breakdown of Mo(CH2CHCH2)4* into Mo(CH2CHCH2)3* and CH2CHCH2* on an Mo(110) surface carrying a preadsorbed H layer of 11.4 atoms per nm², 1.75 nm² cell
functional: harmonic transition-state theory on optB88-vdW//rev-vdW-DF2
remark: the same calculation in rev-vdW-DF2 missed its lab check on clean surfaces' barriers; may be too fast, as any rise to the separated fragments isn't counted
log10 of the forward rate coefficient in s⁻¹ at 200 °C: 1.9
log10 of the forward rate coefficient in s⁻¹ at 300 °C: 3.9
log10 of the forward rate coefficient in s⁻¹ at 400 °C: 5.3

reaction Rh(acac)(cod)* → Rh(acac)* + cod* on Rh(111) precovered with 23.5 B per nm², 1.57 nm² cell, acac: acetylacetonate, cod: 1,5-cyclooctadiene
functional: harmonic transition-state theory on RPBE//rev-vdW-DF2
remark: the surface itself rearranges; an adsorbed state may be short-lived; the layer has a lower arrangement that the search missed; the barrier may be far too high, as the path may not begin at the reactant's lowest pose; the layer rearranges into a higher form than its reference, and a lower one may exist; the search may have missed a lower arrangement of the layer; the path may rise further; only an estimate, as no saddle converged; may be too fast, as any rise to the separated fragments isn't counted
log10 of the forward rate coefficient in s⁻¹ at 200 °C: 8.6
log10 of the forward rate coefficient in s⁻¹ at 300 °C: 9.4
log10 of the forward rate coefficient in s⁻¹ at 400 °C: 10.0

the reaction cyclo[CCCH2CH2CCCH2CH2]* → cyclo[CCCH2CH2CCCH2CH]* + H* on Ir(100)
functional: harmonic transition-state theory on RPBE//rev-vdW-DF2
log10 of the forward rate coefficient in s⁻¹ at 200 °C: 5.4
log10 of the forward rate coefficient in s⁻¹ at 300 °C: 6.8
log10 of the forward rate coefficient in s⁻¹ at 400 °C: 7.8
log10 kb (s⁻¹ per site, unit coverages) at 300 °C: 4.9

O3(ads) → O2(ads) + O(ads) on Ru(10-15) at an O precoverage of 8.9 nm⁻², 1.35 nm² cell
functional: harmonic transition-state theory on rev-vdW-DF2
remark: this method missed its lab check on clean surfaces' barriers; an adsorbed state may be short-lived; it may split as it lands; the layer rearranges into a higher form than its reference, and a lower one may exist; the search may have missed a lower arrangement of the layer; the barrier may be far too high, as the top wasn't joined to the reactant; no saddle, as the path falls straight to the products
log10 of the forward rate coefficient in s⁻¹ at 200 °C: 9.5
log10 of the forward rate coefficient in s⁻¹ at 300 °C: 10.1
log10 of the forward rate coefficient in s⁻¹ at 400 °C: 10.6